With CCSD(T)//ωB97X-D3(BJ), we obtain for the gas-phase dissociative ionization e⁻ + SnCl3(OSiH3) → SnCl2(OSiH3)⁺ + Cl + 2 e⁻ (remark: not checked against measurements) a thermochemical threshold energy at 0 K of 12.02 eV.
Calculations on the gas-phase dissociative ionization e⁻ + NbCl4(OiPr) → NbCl3(OiPr)⁺ + Cl + 2 e⁻ with r2SCAN-D4//ωB97X-D3(BJ) (remark: not checked against measurements) yield a thermochemical threshold energy at 0 K of 10.07 eV.
With PBE0-D3(BJ)//ωB97X-D3(BJ), we obtain for the gas-phase dissociative electron attachment e⁻ + CoH(cod) → Co(cod)⁻ + H (cod: 1,5-cyclooctadiene) (remark: not checked against measurements; a ground state's spin is unsure) a thermochemical threshold energy at 0 K of 2.46 eV.
Calculations on the gas-phase dissociative ionization e⁻ + NbCl4(OtBu) → NbCl3(OtBu) + Cl⁺ + 2 e⁻ with B2GP-PLYP-D3(BJ)//ωB97X-D3(BJ) (remark: not checked against measurements) yield a thermochemical threshold energy at 0 K of 16.22 eV.
Calculations on the gas-phase ion-pair formation e⁻ + ZrCl(NMe2) → ZrCl⁻ + NMe2⁺ (rearranged) + e⁻ with CCSD(T)//ωB97X-D3(BJ) (remark: not checked against measurements; a ground state's spin is unsure) yield a thermochemical threshold energy at 0 K of 8.66 eV.
Calculations on the gas-phase dissociative ionization e⁻ + TeCl(NEt2) → Te(NEt2)⁺ + Cl + 2 e⁻ with PBE0-D3(BJ)//ωB97X-D3(BJ) (remark: not checked against measurements; a ground state's spin is unsure) yield a thermochemical threshold energy at 0 K of 10.01 eV.
With B2GP-PLYP-D3(BJ)//ωB97X-D3(BJ), we obtain for the gas-phase dissociative ionization e⁻ + Hf(NH2)(NMe2) → Hf(NH2) + NMe2⁺ (rearranged) + 2 e⁻ (remark: not checked against measurements) a thermochemical threshold energy at 0 K of 9.80 eV.
With ωB97M-V//ωB97X-D3(BJ), we obtain for the gas-phase dissociative ionization e⁻ + SiF3(iPr-amd) → SiF2(iPr-amd) + F⁺ + 2 e⁻ (iPr-amd: N,N'-diisopropylacetamidinato) (remark: not checked against measurements) a thermochemical threshold energy at 0 K of 24.40 eV.
With CCSD(T)//ωB97X-D3(BJ), we obtain for the gas-phase ion-pair formation e⁻ + ZnCl2(OMe2) → ZnCl2⁻ + Me2O⁺ + e⁻ (remark: not checked against measurements) a thermochemical threshold energy at 0 K of 9.72 eV.
Calculations on the gas-phase dissociative electron attachment e⁻ + La(NEtMe)2(OH) → La(NEtMe)2⁻ + OH with ωB97M-V//ωB97X-D3(BJ) (remark: not checked against measurements) yield a thermochemical threshold energy at 0 K of 4.73 eV.
With CCSD(T)//ωB97X-D3(BJ), we obtain for the electron-induced dipolar dissociation of gaseous MoCl5(OH) into MoCl5⁺ and OH⁻ (remark: not checked against measurements; some of this molecule's thresholds have a large triples correction) a thermochemical threshold energy at 0 K of 9.42 eV.
With B2GP-PLYP-D3(BJ)//ωB97X-D3(BJ), we obtain for the gas-phase dissociative ionization e⁻ + MgPhCl → MgCl + Ph⁺ + 2 e⁻ (remark: not checked against measurements) a thermochemical threshold energy at 0 K of 11.27 eV.